Computed values

cubic Ba2CoO6P (Fm-3m), using the Sr2CoPO6 cell parameters | r2SCAN (remark: doubtful: the run may have ended in a false, metastable or unconverged electronic or spin state) | density of states within about 0.2 eV of the Fermi level: 0.393 states/eV per atom
Co5Mn3 (Pmm2) | PBEsol | density of states within about 0.2 eV of the Fermi level: 1.351 states/eV per atom | spin polarisation near the Fermi level: -1.26 % | largest spin moment on one atom: 1.277 μB
Mg2IrZnO6 (R3) | MS1 | density of states within about 0.2 eV of the Fermi level: 0.714 states/eV per atom
orthorhombic Ag3AuLa2 (Pmm2) | PBEsol | density of states within about 0.2 eV of the Fermi level: 0.840 states/eV per atom
tetragonal CuV (P4/mmm), using the VNi cell parameters | r2SCAN | density of states within about 0.2 eV of the Fermi level: 1.008 states/eV per atom | mean Fermi velocity: 4.076 10⁵ m/s
MgY3Rh3Zn2 (Amm2) | PBEsol | density of states within about 0.2 eV of the Fermi level: 0.531 states/eV per atom
MgTcF6 (R-3) | MS0 (remark: doubtful: the average over energy may be far from the value at the Fermi level itself, and can even change the other way) | density of states within about 0.2 eV of the Fermi level: 1.344 states/eV per atom
hexagonal PPdY (P-6m2) | PBEsol | density of states within about 0.2 eV of the Fermi level: 0.398 states/eV per atom | mean Fermi velocity: 4.751 10⁵ m/s | shear modulus (Hill average): 51.33 GPa | Young's modulus (Hill average): 135.6 GPa | elastic constant C11: 233.2 GPa | elastic constant C12: 143.9 GPa
orthorhombic Cu2Pd6Zn (Fmmm) | r2SCAN | density of states within about 0.2 eV of the Fermi level: 0.710 states/eV per atom | shear modulus (Hill average): 53.12 GPa | Young's modulus (Hill average): 144.6 GPa | Poisson's ratio (Hill average): 0.361 | longitudinal speed of sound in a polycrystal: 4.720 km/s | transverse speed of sound in a polycrystal: 2.198 km/s
tetragonal Ir5Ni3 (I-4m2), -2.4% biaxial (001) strain at constant perpendicular cell length | HSE06 | density of states within about 0.2 eV of the Fermi level: 0.898 states/eV per atom | energy relative to the unstrained cell: 36.37 meV/atom | mean in-plane stress, positive in tension: -20.33 GPa
trigonal Mg2NbO3 (P-3m1), using the Mg2VO3 cell parameters | rSCAN | density of states within about 0.2 eV of the Fermi level: 0.151 states/eV per atom
Y3SiN (Cmcm), -0.5% biaxial strain in the (001) plane | PBEsol | density of states within about 0.2 eV of the Fermi level: 0.903 states/eV per atom | energy relative to the unstrained cell: 0.616 meV/atom | mean in-plane stress, positive in tension: -0.783 GPa
hexagonal TaC (tantalum carbide) (P-62m) | LAK | density of states within about 0.2 eV of the Fermi level: 0.481 states/eV per atom
hexagonal CrHf6Sn2 (P-62m), +1.2% (10-10) biaxial strain | PBEsol | density of states within about 0.2 eV of the Fermi level: 0.831 states/eV per atom | energy relative to the unstrained cell: 1.462 meV/atom | mean in-plane stress, positive in tension: 1.394 GPa
tetragonal Ni2PdPt2Ru (P4/mmm) | HSE06 | density of states within about 0.2 eV of the Fermi level: 0.485 states/eV per atom | spin polarisation near the Fermi level: -9.06 % | largest spin moment on one atom: 1.240 μB
CrB-type vanadium monoboride | mBEEF | density of states within about 0.2 eV of the Fermi level: 0.282 states/eV per atom | mean Fermi velocity: 4.099 10⁵ m/s
MnIrCoSn (F-43m) | HSE06 | density of states within about 0.2 eV of the Fermi level: 0.319 states/eV per atom | spin polarisation near the Fermi level: 8.93 % | shear modulus (Hill average): 69.99 GPa | Young's modulus (Hill average): 182.2 GPa | elastic constant C11: 203.6 GPa | elastic constant C12: 127.5 GPa
trigonal NZr6 (P-31m), +0.5% [11-20] uniaxial strain | r2SCAN | density of states within about 0.2 eV of the Fermi level: 0.767 states/eV per atom | energy relative to the unstrained cell: 0.227 meV/atom | uniaxial stress, positive in tension: 0.766 GPa
CoTi3Cu4 (P4mm), +1.8% shear strain between [110] and [001] | PBEsol | density of states within about 0.2 eV of the Fermi level: 1.033 states/eV per atom | energy relative to the unstrained cell: 0.922 meV/atom | shear stress: 1.282 GPa
FeCo4Ga3 (R-3m), -3% biaxial strain in the (0001) plane | r2SCAN | density of states within about 0.2 eV of the Fermi level: 0.405 states/eV per atom | spin polarisation near the Fermi level: 23.98 % | largest spin moment on one atom: 2.886 μB
trigonal BIn3N2P2 (P3m1), under 3 GPa | HSE06 | density of states within about 0.2 eV of the Fermi level: 0.052 states/eV per atom
CdAu4As2 (R-3m) | LDA | density of states within about 0.2 eV of the Fermi level: 0.314 states/eV per atom
tetragonal BeCuSe2 (I-42d), -1% [110] uniaxial strain | r2SCAN | density of states within about 0.2 eV of the Fermi level: 0.678 states/eV per atom | energy relative to the unstrained cell: 0.504 meV/atom | uniaxial stress, positive in tension: -0.681 GPa
orthorhombic B2CoMn (Pmc2_1) | PBEsol (remark: doubtful: the average over energy may be far from the value at the Fermi level itself, and can even change the other way) | density of states within about 0.2 eV of the Fermi level: 0.632 states/eV per atom
Hf2AuAl (I4/mmm) | HSE06 | density of states within about 0.2 eV of the Fermi level: 0.609 states/eV per atom | mean Fermi velocity: 5.077 10⁵ m/s
trigonal Fe2In3 (P-3m1) | PBEsol | density of states within about 0.2 eV of the Fermi level: 0.514 states/eV per atom | spin polarisation near the Fermi level: -46.01 % | largest spin moment on one atom: 2.264 μB
tetragonal Al4Co2CuRu (I4/mmm), +0.75% (001) biaxial strain | MS-PBEl | density of states within about 0.2 eV of the Fermi level: 0.337 states/eV per atom
hexagonal Al3NiPd2Zr3 (P-62m), +0.5% [11-20] uniaxial strain | r2SCAN | density of states within about 0.2 eV of the Fermi level: 0.391 states/eV per atom | energy relative to the unstrained cell: 0.138 meV/atom | uniaxial stress, positive in tension: 0.724 GPa
monoclinic Ag4Ca3In2 (C2/m), ε = +2.4% along [100], all other strain components zero | r2SCAN | density of states within about 0.2 eV of the Fermi level: 0.540 states/eV per atom | energy relative to the unstrained cell: 2.829 meV/atom | uniaxial stress, positive in tension: 1.481 GPa
orthorhombic CoHfMnPt (Pmmm) | PBEsol | density of states within about 0.2 eV of the Fermi level: 0.619 states/eV per atom | mean Fermi velocity: 3.649 10⁵ m/s | spin polarisation near the Fermi level: -64.98 % | largest spin moment on one atom: 3.136 μB
Sr2TiBiS6 (R-3) | HSE06 | density of states within about 0.2 eV of the Fermi level: 0.405 states/eV per atom
rhombohedral As4Te3 (R-3m), using the As4Se3 cell parameters | r²SCAN+D3(BJ) | density of states within about 0.2 eV of the Fermi level: 0.197 states/eV per atom